First-principles data

[DFT (PBEsol)] YLuN2 (P-3m1), -1.2% biaxial strain in the (0001) plane: volume per atom = 13.4 Å³/atom
[MN15-L] MoPt2Co (Cmcm): DOS near EF (about ±0.2 eV) = 0.954 states/eV per atom, spin polarization near the Fermi level = -17.02 %, max. atomic spin moment ms = 2.076 μB
[HSE06+D3] niobium oxide diiodide (C2/m), constrained to the NbOBr2 lattice: ⟨dNN⟩ = 2.333 Å, mean distance d_avg of the 2 nearest atoms from the I site = 2.758 Å
[DFT (PBEsol)] Rh5Fe (P4/mmm): transverse elastic wave velocity in the polycrystal = 3.601 km s⁻¹, elastic Debye temperature θD = 504.3 K
[DFT (PBEsol)] K3SeO4F (P-43m) (remark: doubtful: two programs disagree under PBEsol): E_form = -1.74 eV atom⁻¹
[hybrid DFT (HSE06)] TiGe3 (Cmcm) (remark: doubtful: it includes the strain energy of another functional's geometry): E_form = -0.20 eV atom⁻¹
[DFT (r2SCAN)] Hf2V2SiGe (Cmmm): DOS near EF (about ±0.4 eV) = 0.511 states/eV per atom, ΔE relative to the Cmcm configuration = -2.681 meV per atom
[MACE-MPA-0+D3(BJ) (machine-learned potential)] MgHgTe2 (C2/c): arithmetic mean of the Voigt and Reuss shear moduli = 6.40 GPa, aggregate Young's modulus Y (VRH) = 16.71 GPa, isotropic Poisson ratio (VRH) = 0.306, longitudinal sound velocity vl (polycrystalline) = 1.846 km s⁻¹, transverse elastic wave velocity in the polycrystal = 0.975 km s⁻¹, elastic Debye temperature θD = 104.9 K
[DFT (r2SCAN)] Na4UO5 (I4/m): theoretical electronic band gap = 2.40 eV
[DFT (PBEsol)] Ce2S2Te (P-3m1), constrained to the Lu2S2Te lattice: B0 = 83 GPa
[r²SCAN+SOC] Sb2AsTe (C2/m): DOS near EF (about ±0.4 eV) = 0.543 states/eV per atom
[WC] Fe3Pd3Pt2 (Pmmm): net magnetic moment μ = 1.37 μ_B/atom
[PBEsol+U] Mg3BeN2O (P4/mmm): volume per atom = 10.2 Å³/atom
[DFT (r2SCAN)] Ni9ZnSb2 (I4/mmm), I4/mmm ordering, 56% unlike pairs: volumetric mass density = 9.646 g/cm³, ⟨dNN⟩ = 2.534 Å, lattice constant a = 5.143 Å, unit-cell edge length c = 21.79 Å
[SevenNet-l3i5 (machine-learned potential)] Pb3SeO6 (R-3): B0 = 70 GPa
[r²SCAN+SOC] La2Zn5In3 (P-4m2) (remark: doubtful): DOS near EF (about ±0.2 eV) = 0.317 states/eV per atom
[hybrid DFT (HSE06)] GeHfO3 (Pm-3m), external pressure of 3 GPa (remark: doubtful): hole effective mass (harmonic mean over directions) = 1.495 m0
[DFT (r2SCAN)] TaMoCo5Pt (Amm2): theoretical electronic band gap = 0.00 eV
[DFT (PBEsol)] FeCoPtNi (P2/m): volume per atom = 12.0 Å³/atom
[TPSS] Ni2CuSb (P4/mmm): DOS near EF (about ±0.2 eV) = 0.744 states/eV per atom, mean magnitude of the group velocity on the Fermi surface = 3.947 10⁵ m/s
[DFT (PBEsol)] Ga2TeS (P4/mmm): volume per atom = 21.1 Å³/atom
[hybrid DFT (HSE06)] CsRbNiC2 (P-6m2): theoretical electronic band gap = 1.54 eV
[DFT (r2SCAN)] CrPt5 (P4/mmm): B0 = 242 GPa
[DFT (r2SCAN)] PtAgIr6 (P4/mmm): volume per atom = 14.6 Å³/atom
[DFT (PBEsol)] Au3BiO6 (Cmmm), constrained to the Cu3BiO6 lattice: DOS near EF (about ±0.2 eV) = 0.431 states/eV per atom
[BEEF-vdW] Rh6CuNiAl4 (I4/mmm), biaxially strained by +2.4% in the (001) plane: DOS near EF (about ±0.4 eV) = 0.652 states/eV per atom, spin polarization near the Fermi level = -23.76 %, max. atomic spin moment ms = 0.826 μB
[DFT (r2SCAN)] InScZnO4 (R3m), biaxially strained by +1% in the (0001) plane: lattice constant a = 3.446 Å, unit-cell edge length c = 26.22 Å, volumetric mass density = 5.342 g/cm³, ⟨dNN⟩ = 2.042 Å, shortest Zn–X distance (X in the first shell) = 1.973 Å, maximum first-shell bond length around zinc = 2.052 Å
[DFT (PBEsol)] TiCo2NiSi5 (P3m1), +0.8% uniaxial strain along [11-20]: volume per atom = 13.1 Å³/atom
[hybrid DFT (HSE06)] hexagonal close-packed platinum (remark: doubtful): DOS near EF (about ±0.2 eV) = 1.058 states/eV per atom
[hybrid DFT (HSE06)] Rh2In2Sn (P-3m1): B0 = 138 GPa
[DFT (PBEsol)] LaCrH6 (R-3m): lattice constant a = 4.607 Å, unit-cell edge length c = 11.70 Å, volumetric mass density = 4.564 g/cm³, ⟨dNN⟩ = 1.790 Å
[AM05] Ti5GeSi2 (I4/mcm): DOS near EF (about ±0.4 eV) = 1.039 states/eV per atom